| compound | case | method | remark | result |
|---|---|---|---|---|
| otherwise H-covered Ge(001)-2×1 | reaction GeH3C4H9(g) → GeH2C4H9* + H* (dissociative adsorption) at the two atoms of one dimer (bare Ge and bare Ge), 2.56 nm² cell | transition-state theory on r²SCAN+rVV10 | this method missed its lab check on barriers | log10 k (s⁻¹) for barrier crossing from the adsorbed state, 300 °C 8.2; log10 k (s⁻¹) for barrier crossing from the adsorbed state, 400 °C 8.8; log10 k (s⁻¹) for barrier crossing from the adsorbed state, 500 °C 9.2 |
| β-Si3N4(0001) slab with 6.0 NH2 and 6.0 NH surface sites per nm² | reaction N-H* + Ta(OEt)5 → N-Ta(OEt)4* + EtOH (first ligand exchange), simulation box cross-sectional area: 1.50 nm2 | transition-state theory on rev-vdW-DF2//r²SCAN+rVV10 | r2SCAN+rVV10 missed its lab check on barriers; the products lie above the transition state | log10 k for the surface reaction of the adsorbed reactant (k in s⁻¹, 100 °C) 3.6; log10 k for the surface reaction of the adsorbed reactant (k in s⁻¹, 200 °C) 5.6; log10 k for the surface reaction of the adsorbed reactant (k in s⁻¹, 300 °C) 6.8; log10 k for the surface reaction of the adsorbed reactant (k in s⁻¹, 400 °C) 7.7 |
| hydroxylated α-cristobalite SiO2(101) (single silanols, 4.9 OH/nm²) | reaction Mg-O-H* + TiCl4 → Mg-O-TiCl3* + HCl (next cycle's ligand exchange; following O-H* + MgCp2 → O-Mg(C5H5)* + CpH and then O-Mg(C5H5)* + H2O → O-Mg(OH)* + CpH; the grafted Mg is bonded to two O and one OH of the surface), simulation box cross-sectional area: 1.63 nm2 | transition-state theory on r²SCAN+rVV10 | this method missed its lab check on barriers; other bonds change too; the products lie above the transition state; the reference surface relaxed to a lower form; the starting fragment isn't quite the equation's | log10 k for the surface reaction of the adsorbed reactant (k in s⁻¹, 100 °C) 3.1; log10 k for the surface reaction of the adsorbed reactant (k in s⁻¹, 200 °C) 5.2; log10 k for the surface reaction of the adsorbed reactant (k in s⁻¹, 300 °C) 6.5; log10 k for the surface reaction of the adsorbed reactant (k in s⁻¹, 400 °C) 7.4 |
| 2×1-reconstructed Si(001), otherwise H-terminated | reaction Sb(CH3)3(g) → Sb(CH3)2* + CH3* (dissociative adsorption) at neighbouring atoms of two dimers in one row (bare Si and bare Si), slab model with a 2.36 nm² lateral cell | transition-state theory on HSE06-D3(BJ)//r²SCAN+rVV10 | r2SCAN+rVV10 missed its lab check on barriers | log10 k (s⁻¹) for barrier crossing from the adsorbed state, 400 °C 1.7; log10 k (s⁻¹) for barrier crossing from the adsorbed state, 600 °C 4.2; log10 k (s⁻¹) for barrier crossing from the adsorbed state, 800 °C 5.8; log10 k (s⁻¹) for barrier crossing from the adsorbed state, 1000 °C 6.9 |
| (2×1)-reconstructed Si0.5Ge0.5(100) surface with each dimer atom terminated by one chlorine atom | etch step (*Ge)SiCl3 + *Ge-Cl → *Ge + *Ge + SiCl4(g) (SiCl4 leaving, with a neighbour's Cl; once the site has reacted with 2 Cl2), at the Si that starts bonded to Cl at 2.07, Cl at 2.07, Cl at 2.08, Cl at 2.68 and Ge at 2.55 Å, whose 2.55 Å bond breaks, 1.22 nm² cell | transition-state theory on r²SCAN+rVV10 | this method missed its lab check on barriers; includes the strain of a crowded layer; one random arrangement of the alloy | base-10 logarithm of the rate constant k (s⁻¹) for crossing the activation barrier at 25 °C 7.9; base-10 logarithm of the rate constant k (s⁻¹) for crossing the activation barrier at 250 °C 10.0; base-10 logarithm of the rate constant k (s⁻¹) for crossing the activation barrier at 600 °C 11.2 |
| fluorinated wurtzite ZnO(10-10), with 11.9 F per nm² | ligand transfer F* + TaCl5 → Cl* + TaFCl4, which hands Cl to a top Zn atom (originally bonded to 4 F and 1 O), 1.34 nm² cell | transition-state theory on ωB97M-V//r²SCAN+rVV10 | r2SCAN+rVV10 missed its lab check on barriers; a higher saddle may lie on the way; a lower path may exist; the products lie above the transition state; the surface is metastable, as it has a lower form | log10 k (k in s⁻¹) at 150 °C, starting from the adsorbed state 9.4; log10 k (k in s⁻¹) at 250 °C, starting from the adsorbed state 10.1; log10 k (k in s⁻¹) at 350 °C, starting from the adsorbed state 10.5 |
| amorphous Si2N2O with surface concentrations [NH2] = 1.7 nm⁻², [OH] = 3.4 nm⁻² and [NH] = 3.4 nm⁻² | etch step (*NH)2(*O)Si(OH) + HF(g) + HF(g) → (*NH)(*O)SiF(OH) + *NH2 + HF(g) (HF breaking the Si-N back bond, with a second HF as the proton's relay), at the Si atom initially bonded to two O (1.62, 1.66 Å) and two N (1.70, 1.73 Å), 1.73 Å bond cleaved, 1.18 nm² surface cell | transition-state theory on r²SCAN+rVV10 | this method missed its lab check on barriers; a higher saddle may lie on the way; its edge-sharing tetrahedra may be unusually reactive; one patch of a glass that a learned potential made; one site of one small amorphous model; the surface is metastable, as it has a lower form | log₁₀ of the surface reaction rate constant k (s⁻¹) from the adsorbed state at 25 °C -3.8; log₁₀ of the surface reaction rate constant k (s⁻¹) from the adsorbed state at 250 °C 3.3; log₁₀ of the surface reaction rate constant k (s⁻¹) from the adsorbed state at 600 °C 7.2 |
| hydroxylated α-Al2O3(0001), with 15.3 bridging OH per nm² | reaction O-Si(SiCl3)Cl2* + H2O → O-Si(SiCl3)Cl(OH)* + HCl (co-reactant's ligand exchange; following O-H* + Si2Cl6 → O-Si(SiCl3)Cl2* + HCl; the grafted Si is bonded to one O and two OH of the surface; SiCl3 = trichlorosilyl), 1.37 nm² cell | transition-state theory on HSE06-D3(BJ)//r²SCAN+rVV10 | r2SCAN+rVV10 missed its lab check on barriers; the products lie above the transition state; the saddle may be that of another motion | log10 k for the surface reaction of the adsorbed reactant (k in s⁻¹, 300 °C) 7.9; log10 k for the surface reaction of the adsorbed reactant (k in s⁻¹, 400 °C) 8.5 |
| (111) surface of nickel carrying 1.2 Br per nm² on the terrace | etch step *NiBr + *Br → NiBr2(g) (the Ni is an adatom, and takes Br from the terrace), periodic surface cell, 0.83 nm² in area | transition-state theory on rev-vdW-DF2//r²SCAN+rVV10 | not checked against measurements; a higher saddle may lie on the way; the products lie above the transition state | log10 of the barrier-crossing rate constant in s⁻¹ at 25 °C 11.5; log10 of the barrier-crossing rate constant in s⁻¹ at 250 °C 11.9; log10 of the barrier-crossing rate constant in s⁻¹ at 600 °C 12.2 |
| CaF2(111) | ligand transfer F* + Sn(acac)2 → acac* + SnF(acac), which hands acac to a top Ca atom (originally bonded to 7 F), 1.52 nm² cell | transition-state theory on rev-vdW-DF2//r²SCAN+rVV10 | r2SCAN+rVV10 missed its lab check on barriers; a higher saddle may lie on the way; a lower path may exist; the products lie above the transition state | log10 k (k in s⁻¹) at 150 °C, starting from the adsorbed state 3.5; log10 k (k in s⁻¹) at 250 °C, starting from the adsorbed state 5.2; log10 k (k in s⁻¹) at 350 °C, starting from the adsorbed state 6.4 |